Simulation summary

One impact of a neutral 25 eV Ar atom on clean Si(100) surface with the p(2×2) buckled-dimer reconstruction (polar angle 55° from the surface normal, flight line 0.80 Å from Si at the top and 1.31 Å from Si 1.4 Å down from the top, slab temperature 0 K, depth = distance below the highest host atom, negative if above) was studied in r2SCAN molecular dynamics (remark: one trajectory, not a mean), where its distance of the incident particle from the nearest target atom 1.2 fs into the simulation equals 3.75 Å, its distance of the incident particle from the nearest target atom 7.1 fs into the simulation equals 3.12 Å, its distance of the incident particle from the nearest target atom 13.1 fs into the simulation equals 2.50 Å, its distance of the incident particle from the nearest target atom 19.2 fs into the simulation equals 1.95 Å, its distance of the incident particle from the nearest target atom 26 fs into the simulation equals 1.63 Å and its distance of the incident particle from the nearest target atom 34.2 fs into the simulation equals 2.00 Å.